{"compound": "W2S3Se", "space_group": "P3m1", "method": "GFN1-xTB (tight binding)", "computed E_gap [eV]": 1.57}
{"compound": "CaSnF4", "space_group": "P4/nmm", "method": "GLLB-SC", "computed E_gap [eV]": 5.64}
{"compound": "Ba2TiSnO6", "space_group": "Amm2", "system": "+1.6% uniaxial strain along [100]", "method": "GLLB-SC", "computed E_gap [eV]": 4.32}
{"compound": "GaN", "system": "+0.8% biaxial strain in the (10-10) plane", "method": "HSE06@PBE", "computed E_gap [eV]": 2.77, "experiment": "unstrained GaN (2H, P63mc): band gap 3.4 eV"}
{"compound": "Cu3In", "space_group": "P-3m1", "method": "vdW-DF", "computed E_gap [eV]": 0.00}
{"compound": "B4N3P", "space_group": "Cm", "system": "+1.2% shear strain between [010] and [100]", "method": "PBEsol", "computed E_gap [eV]": 1.07}
{"compound": "Mo3IrO8", "space_group": "R-3", "system": "-0.8% biaxial strain in the (0001) plane", "method": "HSE06", "computed E_gap [eV]": 0.00}
{"compound": "ZrPtS2Se2", "system": "2D sheet", "method": "PBEsol", "computed E_gap [eV]": 0.41}
{"compound": "LaYO3", "space_group": "P3m1", "method": "PBE", "computed E_gap [eV]": 3.82}
{"compound": "willemite-II Si3N4", "system": "at 16 GPa", "method": "PBE0@PBE", "computed E_gap [eV]": 6.33, "experiment": "Si3N4 (amorphous) at ambient pressure: band gap 5.0 eV (298 K)"}
{"compound": "SiGe", "space_group": "Pmna", "system": "-2% biaxial strain in the (001) plane", "method": "PBEsol", "remark": "doubtful: the gap is so narrow that the bands may be crossed or inverted", "computed E_gap [eV]": 0.14, "experiment": "Si0.5Ge0.5 (alloy, amorphous): optical gap 1.45 eV (film, hydrogenated a-Si,Ge:H, about 50 at.% Ge, glow discharge, Tauc plot)"}
{"compound": "CdZnO2", "space_group": "Cm", "system": "P1 order with 54% unlike pairs", "method": "mBJ", "computed E_gap [eV]": 1.81}